First-principles data

compound; space group; system; functional; remark; result
dissociation of adsorbed CH3CH2I into adsorbed CH3CHI and H on Pt(111); -; -; harmonic transition-state theory on rev-vdW-DF2; this method missed its lab check on barriers; "200 °C forward rate constant, log10(k/s⁻¹) 3.1; 300 °C forward rate constant, log10(k/s⁻¹) 4.8; 400 °C forward rate constant, log10(k/s⁻¹) 6.0; log10 of the reverse rate constant in s⁻¹ at 300 °C, per site at unit coverages 1.9; log10 of the reactive sticking probability at 300 °C -1.2"
amorphous InGaZnO4; -; "H atom (neighbours Ga at 1.73 Å (which has 4 O), In at 2.05 Å (4 O); nearest O at 2.45 and 2.50 Å) at an O vacancy holding one H (charge 0; as H on metal; the missing O was bonded to 1 In, 1 Ga and 1 Zn; nearest metals Ga at 1.9 Å, Zn at 1.9 Å, In at 2.5 Å, Ga at 2.6 Å and In at 2.9 Å)"; HSE06 on r2SCAN geometries; "not checked against measurements; a learned potential made the glass; it may ionize in a larger cell; this form is never the stable one in HSE06"; "isotropic ¹H HFCC 39 MHz; A_min(¹H) (hyperfine principal value of smallest magnitude) 34.7 MHz; ¹H A-tensor principal value (middle by absolute value) 36.3 MHz; ¹H A-tensor principal value (largest by absolute value) 45.9 MHz"
NiSi; Pnma; Bi solute, chemical potentials bounded by the elemental phases or spontaneous vacancy formation, competing compounds not considered; RPBE on r2SCAN geometries; the same calculation in r2SCAN missed its lab check; "equilibrium activation energy for diffusion by the Si vacancy mechanism, relative to its most stable site (Ni-rich limit) 1.26 eV; equilibrium Ea for Si-vacancy-assisted diffusion from the ground-state site, Si-rich 2.18 eV"
AlH3(N(CH3)3) on the Al-terminated Ni2Al3(10-11) surface; -; -; rev-vdW-DF2; this method missed its lab check on binding energies; "harmonic free energy of adsorption at 10 Pa and 200 °C -0.67 eV; harmonic free energy of adsorption at 10 Pa and 300 °C -0.39 eV; harmonic free energy of adsorption at 10 Pa and 400 °C -0.11 eV"
GaN; -; Au_Ga defect, charge state -2, free-carrier scattering neglected, defect concentration 1 × 10²⁰ cm⁻³, directionally averaged; PBEsol (partly with r2SCAN force constants) + T-matrix and Boltzmann transport; "the same calculation in r2SCAN missed its lab check on dopants that give free carriers; the defect's scattering is probably a little low; from a small supercell, whose images affect the defect strongly; rough, as an atom is too loosely held to be harmonic"; "κph at room temperature for a 20 nm phonon-boundary scattering length 14.6 W/(m·K); κph at room temperature for a 100 nm phonon-boundary scattering length 29.7 W/(m·K); κph at room temperature for a 1000 nm phonon-boundary scattering length 46.7 W/(m·K)"
hydroxylated monoclinic HfO2(-111), with 2.3 terminal OH, 2.3 bridging OH and 2.3 H2O per nm²; -; "surface Hf atom (bonded to 6 O, and to F of the adsorbate; 2.7 Å below the adsorbate-free surface's top heavy atom; one of 2 alike) beside reacted hexafluorobutadiene (split into F (on Hf) and C4F5 (on O)), coverage 0.76 per nm²"; r2SCAN ΔSCF on r2SCAN+rVV10 geometries; "its lab check passed, but had no case like this; other products may be lower; less sure for a transition metal in a compound"; "ΔEB(Hf 4f7/2) relative to the substrate line 0.11 eV; initial-state Hf 4f7/2 chemical shift referenced to the substrate signal -0.01 eV; Hf 4f7/2 final-state shift vs. the substrate line 0.12 eV"
MoSi2; -; step along [001] on the (110) surface, C11b structure, unreconstructed, one layer high; RPBE on rescaled PBEsol geometries; "not checked against measurements; fitted to a few narrow terraces"; A in the step energy per length β(w) = β0 + A/w² (w = terrace width) 627 meV Å
AlN; P63mc; N vacancy at the perfect basal screw dislocation, Burgers vector 1/3⟨11-20⟩, line along ⟨11-20⟩, core structure: shuffle set, in the middle of a six-membered ring, one defect per 12.4 Å of line; r²SCAN; not checked against measurements; "charge transition level ε(+3/+1) at the dislocation core, relative to the bulk VBM 1.09 eV; charge transition level ε(+1/0) at the dislocation core, relative to the bulk VBM 2.84 eV; charge transition level ε(0/-1) at the dislocation core, relative to the bulk VBM 3.24 eV; charge transition level ε(-1/-2) at the dislocation core, relative to the bulk VBM 4.47 eV; ε(+3/+2) − E_VBM in the bulk 0.25 eV; ε(+2/+1) − E_VBM in the bulk 0.46 eV"
amorphous In-Ga-Zn-O (In:Ga:Zn = 3:2:1); -; "In atom (bonded to 6 O; 3.58 Å from the defect) at an O vacancy holding one H (charge -1; as H on metal; the missing O was bonded to 1 In, 2 Ga and 1 Zn; nearest metals Ga at 1.8 Å, In at 1.9 Å, Ga at 2.3 Å, Zn at 2.3 Å and Ga at 3.5 Å)"; r²SCAN; "such values missed their lab check, which had only other elements; a learned potential made the glass; metals trap two of the electrons, and in HSE06 such forms are almost never as stable as charge +1"; "quadrupole coupling constant C_Q of ¹¹⁵In 144 MHz; asymmetry parameter of the nuclear quadrupole interaction 0.48"
(N_O + H) near the a-SiO2/a-InGaZnO4 interface (model 2); -; distance from interface 1 into the amorphous InGaZnO4: 6.4 Å; HISS; "one site in one model; includes a wider rearrangement of the stack; not checked against measurements"; detachment energy of hydrogen as a free atom, with the charge state staying at +2 2.20 eV
bare β-Si3N4 (0001) surface; -; "surface N atom (bonded to H and 2 Si; 0.3 Å below the adsorbate-free surface's top heavy atom) beside reacted SiMe2(NMe2)2 (split into C6H17N2Si (on N and Si) and H (on N)), surface coverage 0.67 nm⁻²"; r2SCAN ΔSCF on r2SCAN+rVV10 geometries; "its lab check passed, but had no case like this; the surface is metastable, as it has a lower form; other products may be lower"; "BE(N 1s) relative to E_vac of the surface prior to adsorption (single-line experimental calibration) 403.60 eV; ΔEB(N 1s) relative to the substrate line 0.97 eV; initial-state N 1s chemical shift referenced to the substrate signal 0.47 eV; N 1s final-state shift vs. the substrate line 0.50 eV"
F⁻-induced rupture of the Si-O linkage in the Si(C6H5)(OH)2-OSiH3 cluster (a model of a low-k film or a silane monolayer) in aqueous solution; -; 3 additional explicit H₂O, etchant at 1 mol L⁻¹, associative reaction path; PBE0-D3(BJ)/SMD//B3LYP-D4; "this method missed its lab check; the change with temperature is unreliable"; log₁₀(k_TST/s⁻¹) per bond (80 °C, [etchant] = 1 M) 1.9
amorphous In-Ga oxide (In:Ga = 2:1); -; "In atom (neighbours O at 2.06, 2.08, 2.08, 2.13 and 2.26 Å; nearest metal In at 3.10 Å; 2.07 Å from the defect) at an O vacancy (charge +2; the missing O was bonded to 2 In and 2 Ga; nearest metals In at 2.1 Å, Ga at 2.2 Å, In at 2.2 Å, Ga at 2.5 Å and Ga at 3.7 Å)"; LAK ΔSCF on r2SCAN geometries; "not checked against measurements; a learned potential made the glass; without the cell's charged background, about 0.2 eV higher per unit of positive charge"; In 3d core-level binding energy shift relative to the In average in the defect-free film 0.19 eV
baddeleyite (ZrO2); -; Nb_Zr–Hf_Zr complex, charge -1, spin 1, about C1 symmetry, nucleus: O with 2 Zr at 2.14 to 2.23 Å, 1 Hf at 2.19 Å and 1 Nb at 2.23 Å, 2.23 Å from the atom with the most spin; HSE; -; "a_iso(¹⁷O) 1.44 MHz; electron–nuclear dipolar coupling constant T for ¹⁷O (A∥ = A_iso + 2T) -1.60 MHz; e²qQ/h for ¹⁷O -0.85 MHz; nuclear quadrupole coupling asymmetry η 0.48; Voronoi atomic spin population ρ 0.060 electrons; spin-up minus spin-down p occupation in the atom's PAW sphere 0.010 electrons"
Si dangling bond back-bonded to two N and one O near the Si4O5N2/Si(001) interface; -; 1.9 Å into the amorphous Si4O5N2 from interface 1, total charge 0, reaction: Si-Cl + H2O → Si-OH + HCl; HSE; "one path at one site in one model; more than one step, with one saddle converged; not checked against measurements"; "activation energy of the forward reaction 1.77 eV; reverse reaction barrier 2.11 eV"
SiH3CH3* → SiH2CH3* + H* on Si-terminated CoSi2(111) with 3.4 EtCp nm⁻² preadsorbed; -; periodic surface cell of 1.49 square nanometres; rev-vdW-DF2; "this method missed its lab check on clean surfaces' barriers; the layer has a lower arrangement that the search missed; the barrier may be too high, as the path starts above the reactants' lowest state"; "forward activation barrier from the adsorbed reactant 1.44 eV; ETS relative to the gas-phase reactant 1.13 eV"
the reaction CHCCCHCCHO* + O* → CHCCCHCCO* + OH* on Ir(100); -; -; rev-vdW-DF2; "this method missed its lab check; close to its periodic image, so may depend on the cell's size"; transition-state energy relative to the separately adsorbed reactants 1.59 eV
Cu; Fm-3m; (111) cleavage through a layer of substitutional Ru on Cu sites, Ru coverage 6.03 atoms nm⁻² or 1 per 3 primitive 1×1 cells, no net cell charge, cleavage through a 2.06 Å interlayer gap; PBEsol on rescaled r2SCAN geometries; "not checked against measurements; may be of another magnetic state"; relaxed work of separation W_sep (both surfaces combined) 3.52 J/m^2
(Sc, Cl) co-doped rutile TiO2 with 1 Sc replacing Ti and 1 Cl replacing O in 16 formula units; -; lowest-energy configuration in the search, zero-stress geometry, symmetry Cm; DD-PBE0 on r2SCAN+rVV10 geometries; "not checked against measurements; the rutile cell can't hold a distortion that may lower it"; theoretical bandgap energy 3.22 eV
Cl on O's site in amorphous In-Ga-Zn oxide (In:Ga:Zn = 1:4:1); -; at an O site originally bonded to Zn at 1.96 Å, Zn at 1.98 Å, Ga at 2.02 Å, In at 2.17 Å; HISS; "a learned potential made the glass; not checked against measurements; one site in one model"; Fermi level, counted upwards from the conduction band minimum, at which the ion takes two electrons and parts into a neutral O vacancy and a distant ion (charge +1) 0.06 eV
elementary step NH2* + O* → NH* + OH* on Si/Ti-terminated Ti5Si3(0001); -; -; RPBE//rev-vdW-DF2; "the program warned about an electronic state; an adsorbed atom has sunk below the surface; a much lower path may exist"; transition-state energy relative to the separately adsorbed reactants 2.20 eV
Cl-terminated Si(100)-(2×1) (one Cl per dimer atom); -; "etch step (*Si)2(*SiCl)SnCl → the surface without it + SnCl2(g) (SnCl2 leaving, with its neighbour's Cl; Sn in place of the reacting Si atom), lateral cell size: 1.18 nm²"; r2SCAN+rVV10; "for the first to leave a perfect terrace; its k-points omit Γ, so the gap may be too wide; other bonds change too"; "vacuum-aligned highest occupied level of the product slab, free of gaseous products -6.04 eV; slab LUMO energy vs. vacuum after reaction, with any gas-phase product removed -5.28 eV"
Ti; P6_3/mmc; freestanding (10-10) thin film (t = 0.76 nm), atomic layers: 6, termination: Ti (both surfaces), as-cut outer layer spacing: 0.85 Å; r²SCAN; "not checked against measurements; the relaxation wasn't fully converged; magnetic here, unlike the bulk, perhaps spuriously"; "excess energy with respect to bulk at 0 K 0.602 eV per atom; effective surface energy γ_eff at 0 K (excess energy per nominal area) 2.12 J/m^2"
w-ZnO with 2.08% Hf and 2.08% compensating vacancies on the cation sublattice; -; stress-free, single Zn46HfO48 special quasirandom structure, collective polarization reversal through the hexagonal-BN-like intermediate; GGA-PBEsol; not checked against measurements; "ΔEsw (switching barrier) 90.0 meV per formula unit; end-point energy difference of the switching path (final minus initial) at fixed dopant arrangement 0.0 meV per formula unit; spontaneous polarization Ps (half the switched charge along c) 80.8 μC/cm²"